DFT results

With hybrid DFT (HSE06), we obtain for the (11-20) surface of scandium indium gallium nitride (ScIn3GaN5) (#160) (5.2 Å thick film) an average nearest-neighbor distance of 2.000 Å, a geometric slab thickness excluding atomic radii of 3.657 Å and a minimum distance between any two atoms of 1.848 Å.
With vdW-DF-C09, we obtain for the (11-20) surface of Ca-Cu-Al compound CaCu2Al (#166) (12.6 Å thick film) a DOS within ~0.2 eV of EF of 0.567 states/eV per atom.
With AM05, we obtain for a silver-for-magnesium substitution (Ag_{Mg}) in magnesium cadmium mercury sulfide (MgCd2HgS4) (#121) (substituted fraction x = 1/4) (remark: doubtful) a M_tot per cell of 0.333 μ_B and a maximum local spin moment of 0.060 μ_B.
With DFT (r2SCAN), we obtain for the (110) surface of Rh2NiGa3 (P4/mmm) (8.5 Å film) a DOS within ~0.2 eV of EF of 0.391 states/eV per atom.